First-principles data

Q: What does rev-vdW-DF2 give for CH2NC(ads) on Rh(111)?
A: The net Bader charge on the adsorbate is -0.21 e, the work function change on adsorption (one adsorbate per 1.01 nm²) is -0.56 eV and the highest harmonic wavenumber of the adsorbate is 3092 cm-1.

Q: What does r2SCAN+rVV10 give for BCl3 adsorbed on fluorinated α-Al2O3(0001), with 15.3 bridging F per nm² (coverage 0.73 per nm², intact)?
A: The net Bader charge on the adsorbate is 0.02 e and the vacuum level shift on adsorption is 0.00 eV.

Q: What does rev-vdW-DF2 give for Ti(CH3)2Cp adsorbed on Si-terminated TiSi(210) (axes b < c < a)?
A: The net Bader charge on the adsorbate is -0.15 e, the work function change on adsorption (one adsorbate per 0.97 nm²) is -0.72 eV and the highest harmonic wavenumber of the adsorbate is 3154 cm-1.

Q: What does r2SCAN+rVV10 give for SiH3(NiPr2) adsorbed on the clean Mo(110) surface (0.89 intact molecules per nm²) (remark: at best metastable, as a reacted form is lower in r2SCAN+rVV10)?
A: The net Bader charge on the adsorbate is -0.72 e and the work function change on adsorption is -1.16 eV.

Q: What does rev-vdW-DF2 give for CCHCHCHCCHC(ads) on Ni(111)?
A: The net Bader charge on the adsorbate is -1.15 e, the work function change on adsorption (one adsorbate per 0.85 nm²) is -0.92 eV and the highest harmonic wavenumber of the adsorbate is 3073 cm-1.

Q: What does rev-vdW-DF2 give for adsorbed CHOH on Ni–Si-terminated NiSi(010) (lattice constants ordered b < a < c)?
A: The net Bader charge on the adsorbate is -1.22 e, the work function change on adsorption (one adsorbate per 1.16 nm²) is -0.23 eV and the highest harmonic wavenumber of the adsorbate is 3409 cm-1.

Task: estimate the r2SCAN+rVV10 result for BH3 adsorbed on the clean Cu(111) surface (1.14 intact molecules per nm²).
Answer: net Bader charge on the adsorbate -0.39 e and work function change on adsorption -0.03 eV

Task: estimate the r2SCAN+rVV10 result for aniline adsorbed on amorphous HfO2 with 6.7 F per nm² (0.84 intact molecules per nm²) (remark: one small patch, and a learned potential made the glass; the surface is metastable, as it has a lower form).
Answer: net Bader charge on the adsorbate 0.13 e and vacuum level shift on adsorption -0.90 eV

Task: estimate the rev-vdW-DF2 result for SiBr2CH3 adsorbed on W(110) (remark: some starts fell apart, so it may be short-lived).
Answer: net Bader charge on the adsorbate -0.42 e, work function change on adsorption (one adsorbate per 1.14 nm²) -0.51 eV and highest harmonic wavenumber of the adsorbate 3037 cm-1

Q: What does r2SCAN+rVV10 give for acetone adsorbed on bare TiN(100) (0.86 intact molecules per nm²)?
A: The net Bader charge on the adsorbate is -1.01 e and the work function change on adsorption is 0.55 eV.

Task: estimate the rev-vdW-DF2 result for the cyclo[CCCH2CH2CCHCH2CH] surface species on ruthenium (0001).
Answer: net Bader charge on the adsorbate -0.99 e, work function change on adsorption (one adsorbate per 1.02 nm²) -0.89 eV and highest harmonic wavenumber of the adsorbate 3007 cm-1

Q: What does r2SCAN+rVV10 give for pyridine adsorbed on Si(100)-(2×1), with one H on each dimer atom (coverage 0.85 per nm², intact)?
A: The net Bader charge on the adsorbate is 0.01 e and the vacuum level shift on adsorption is -0.80 eV.

Task: estimate the r2SCAN+rVV10 result for acetic acid on the clean In0.5Ga0.5As(110) surface (0.69 intact molecules per nm²) (remark: the alloy is an ordered stand-in).
Answer: net Bader charge on the adsorbate -0.04 e and vacuum level shift on adsorption -0.52 eV

Task: estimate the rev-vdW-DF2 result for Si(CH3)(CHCH2) adsorbed on Al-terminated θ-CuAl2(001).
Answer: net Bader charge on the adsorbate -2.18 e, work function change on adsorption (one adsorbate per 1.46 nm²) 0.02 eV and highest harmonic wavenumber of the adsorbate 3017 cm-1

Task: estimate the rev-vdW-DF2 result for CH* on Co/Si-terminated CoSi(100) with Si* preadsorbed at 16.2 nm⁻² (1.17 nm² of surface per periodic cell) (remark: the surface itself rearranges; the layer rearranges into a lower form than its reference; the layer is metastable).
Answer: net Bader charge on the adsorbate -1.92 e, work function change on adsorption 0.04 eV and highest harmonic wavenumber of the adsorbate 2991 cm-1

Task: estimate the rev-vdW-DF2 result for Si/Ti-terminated Ti5Si3(0001) with adsorbed TiCl2 (remark: the program warned about an electronic state; some starts fell apart, so it may be short-lived).
Answer: net Bader charge on the adsorbate -0.10 e, work function change on adsorption (one adsorbate per 1.44 nm²) 0.11 eV and highest harmonic wavenumber of the adsorbate 305 cm-1

Q: What does rev-vdW-DF2 give for SiBr2CH3 adsorbed on Si-terminated C54-TiSi2(111)?
A: The net Bader charge on the adsorbate is -0.42 e, the work function change on adsorption (one adsorbate per 1.36 nm²) is 0.31 eV and the highest harmonic wavenumber of the adsorbate is 3030 cm-1.

Q: What does r2SCAN+rVV10 give for ZrCl4(ads) on surface-fluorinated wurtzite-structure ZnO(10-10) with 11.9 F per 100 Å² (0.75 intact molecules per nm²) (remark: the surface is metastable, as it has a lower form; at best metastable, as a reacted form is lower in r2SCAN+rVV10; a bond of the surface opens)?
A: The net Bader charge on the adsorbate is 0.11 e and the vacuum level shift on adsorption is -0.31 eV.

Task: estimate the rev-vdW-DF2 result for NH2 on NH/Ir(111) at a precoverage of 3.9 NH/nm² (1.03 nm² of surface per periodic cell) (remark: the layer has a lower arrangement that the search missed; the search may have missed a lower arrangement of the layer).
Answer: net Bader charge on the adsorbate -0.23 e, work function change on adsorption -0.46 eV and highest harmonic wavenumber of the adsorbate 3422 cm-1

Task: estimate the rev-vdW-DF2 result for CH3CH(CH2)NCHCNCCH2 adsorbed at the Ni-terminated (100) face of δ-Ni2Si, with axes b < a < c.
Answer: net Bader charge on the adsorbate -0.81 e, work function change on adsorption (one adsorbate per 1.05 nm²) -0.57 eV and highest harmonic wavenumber of the adsorbate 3091 cm-1

Task: estimate the rev-vdW-DF2 result for Hf(N(CH3)2)3(NH3) adsorbed on Hf/N-terminated HfN(100) (remark: the program warned about an electronic state).
Answer: net Bader charge on the adsorbate -0.51 e, work function change on adsorption (one adsorbate per 1.54 nm²) -0.80 eV and highest harmonic wavenumber of the adsorbate 3414 cm-1

Q: What does rev-vdW-DF2 give for Co(CH3N(CH3)CH2CHN(CH3)CH3)Cl2 adsorbed on Al/Co-terminated CoAl(110) (remark: some starts fell apart, so it may be short-lived)?
A: The net Bader charge on the adsorbate is -1.03 e, the work function change on adsorption (one adsorbate per 1.6 nm²) is -1.46 eV and the highest harmonic wavenumber of the adsorbate is 3067 cm-1.

Q: What does r2SCAN+rVV10 give for SiH2Cl2 adsorbed on diamond(100)-(2×1) with one H on each dimer atom (0.99 intact molecules per nm²)?
A: The net Bader charge on the adsorbate is -0.01 e and the vacuum level shift on adsorption is -0.08 eV.

Q: What does r2SCAN+rVV10 give for ZrCl4 adsorbed at the bare (110) facet of NiAl (1.08 intact molecules per nm²)?
A: The net Bader charge on the adsorbate is -0.93 e and the work function change on adsorption is -0.01 eV.

Task: estimate the rev-vdW-DF2 result for Ta(C2H5)(CH3)3Cl surface species on an Al3Ta(110) slab with aluminum termination.
Answer: net Bader charge on the adsorbate -1.95 e, work function change on adsorption (one adsorbate per 1.4 nm²) -0.30 eV and highest harmonic wavenumber of the adsorbate 3008 cm-1

Task: estimate the rev-vdW-DF2 result for IrF adsorbed on Si-terminated IrSi(011) (axes b < a < c).
Answer: net Bader charge on the adsorbate -0.96 e, work function change on adsorption (one adsorbate per 1.57 nm²) 0.34 eV and highest harmonic wavenumber of the adsorbate 552 cm-1

Task: estimate the rev-vdW-DF2 result for Al(CH3)(ads) on Pt(111).
Answer: net Bader charge on the adsorbate 1.44 e, work function change on adsorption (one adsorbate per 1.29 nm²) -0.45 eV and highest harmonic wavenumber of the adsorbate 3030 cm-1

Q: What does r2SCAN+rVV10 give for AlMe2(OiPr) adsorbed on α-quartz SiO2(0001) with 9.7 geminal silanols per nm² (coverage 0.70 per nm², intact)?
A: The net Bader charge on the adsorbate is 0.09 e and the vacuum level shift on adsorption is 0.00 eV.

Q: What does rev-vdW-DF2 give for cyclo[CH2CH2CH2CH2CH2CH2CH2CH] adsorbed on Al/Ir-terminated IrAl(110)?
A: The net Bader charge on the adsorbate is -0.16 e, the work function change on adsorption (one adsorbate per 1.02 nm²) is -0.76 eV and the highest harmonic wavenumber of the adsorbate is 2964 cm-1.

Q: What does r2SCAN+rVV10 give for Hf(NMe2)4 adsorbed on bare amorphous InGaZnO4 (0.86 intact molecules per nm²) (remark: partly dissociated, with a bond stretched by over 18%; one small patch, and a learned potential made the glass)?
A: The net Bader charge on the adsorbate is 0.31 e and the vacuum level shift on adsorption is -1.49 eV.

Task: estimate the r2SCAN+rVV10 result for EtOH adsorbed on fluorinated bixbyite In2O3(111), with 3.4 bridging F per nm² (0.56 intact molecules per nm²).
Answer: net Bader charge on the adsorbate 0.06 e and vacuum level shift on adsorption -0.39 eV

Q: What does rev-vdW-DF2 give for Mo(cyclo[CCHCHCHCHCH])(C6H6) adsorbed on Mo/N-terminated β-Mo2N(001)?
A: The net Bader charge on the adsorbate is -1.54 e, the work function change on adsorption (one adsorbate per 1.62 nm²) is -0.44 eV and the highest harmonic wavenumber of the adsorbate is 3069 cm-1.